compound	symmetry	system	theory	static k value	experimental value
diamond cubic elemental silicon	Fd-3m, #227	1.5 GPa	PBEsol	13.3	Si (Fd-3m) at ambient pressure: static permittivity = 11.9 (bulk)